Simulation summary

[r2SCAN meta-GGA] underdense amorphous InGaZnO₄ of density 4.75 g/cm³, O atom (bonded to 1 In, 1 Ga and 1 Zn; 3.95 Å from the defect) at an O vacancy (charge +2; the missing O was bonded to 3 In; nearest metals In at 2.4 Å, In at 2.6 Å, In at 2.9 Å, Zn at 3.1 Å and In at 4.0 Å) (remark: not checked against measurements; a learned potential made the glass; without the cell's charged background, about 0.2 eV higher per unit of positive charge; with the core hole its sign may differ): initial-state O 1s core-level binding energy shift relative to the O average in the defect-free film = 0.24 eV, O 1s binding energy shift in the initial-state approximation, relative to the same atom without the defect = 0.32 eV
[r2SCAN meta-GGA] amorphous In-Ga-Zn oxide (In:Ga:Zn = 2:1:2), O atom (bonded to 1 In and 3 Zn; 3.28 Å from the defect) at interstitial H (charge -1; as a hydroxyl; nearest metals Zn at 2.4 Å, Ga at 2.5 Å, Ga at 2.6 Å, In at 2.8 Å and Ga at 2.8 Å) (remark: not checked against measurements; a learned potential made the glass; the structure isn't a minimum in HSE06; it may ionize in a larger cell; metals trap two of the electrons, and in HSE06 such forms are almost never as stable as charge +1; includes a lasting rearrangement of the glass; without the cell's charged background, about 0.2 eV higher per unit of positive charge; with the core hole its sign may differ): initial-state O 1s core-level binding energy shift relative to the O average in the defect-free film = 0.11 eV, O 1s binding energy shift in the initial-state approximation, relative to the same atom without the defect = 0.25 eV
[r2SCAN meta-GGA] a-InZnO (In:Zn = 1:2), O atom (bonded to 4 Zn; to 2 In and 3 Zn without the defect; 3.81 Å from the defect) at an O vacancy (charge +2; the missing O was bonded to 4 In; nearest metals In at 2.1 Å, In at 2.2 Å, In at 2.4 Å, In at 2.8 Å and Zn at 3.0 Å) (remark: not checked against measurements; a learned potential made the glass; includes a lasting rearrangement of the glass; without the cell's charged background, about 0.2 eV higher per unit of positive charge; with the core hole its sign may differ): initial-state O 1s core-level binding energy shift relative to the O average in the defect-free film = 0.03 eV, O 1s binding energy shift in the initial-state approximation, relative to the same atom without the defect = -0.61 eV
[r2SCAN meta-GGA] amorphous indium gallium zinc oxide with an atomic ratio of In:Ga:Zn = 2:1:1, O atom (bonded to 1 In and 2 Ga; 3.42 Å from the defect) at interstitial H (charge -1; as H on metal; nearest metals Zn at 1.6 Å, Zn at 1.7 Å, In at 2.6 Å, Ga at 2.9 Å and Zn at 3.2 Å) (remark: not checked against measurements; a learned potential made the glass; usually not the lowest form at this charge; includes a lasting rearrangement of the glass; without the cell's charged background, about 0.2 eV higher per unit of positive charge; with the core hole its sign may differ): initial-state O 1s core-level binding energy shift relative to the O average in the defect-free film = 0.08 eV, O 1s binding energy shift in the initial-state approximation, relative to the same atom without the defect = -0.17 eV